Within HSE, C_N in wurtzite aluminium nitride (space group P6_3mc) (charge +2, spin 1/2, about Cs symmetry, nucleus: Al with 3 N at 1.84 to 1.89 Å and 1 C at 2.30 Å, 2.3 Å from the atom with the most spin, mean of 2 alike) (remark: this charge is never the stable one; the ground state is unsure) is found to have an e²qQ/h of ²⁷Al of 16.8 MHz, an asymmetry parameter of the electric-field-gradient (EFG) tensor of 0.34, a site spin magnetisation (Voronoi-cell integration) of 0.052 electrons, a s-projected spin magnetization within the atom's PAW sphere of 0.003 electrons, a p contribution to the site's PAW-sphere spin magnetisation of 0.017 electrons and a d-orbital spin population in the atom's PAW sphere of 0.007 electrons.

Within HSE, Y_Al in α-aluminum(III) oxide (space group R-3c) (charge +1, spin 1/2, about C1 symmetry, nucleus: Al with 6 O at 1.84 to 1.98 Å, 1.88 Å from the atom with the most spin) is found to have an e²qQ/h of ²⁷Al of -1.78 MHz, an asymmetry parameter of the electric-field-gradient (EFG) tensor of 0.38, a site spin magnetisation (Voronoi-cell integration) of -0.007 electrons, a s-projected spin magnetization within the atom's PAW sphere of -0.002 electrons, a p contribution to the site's PAW-sphere spin magnetisation of -0.004 electrons and a d-orbital spin population in the atom's PAW sphere of -0.001 electrons.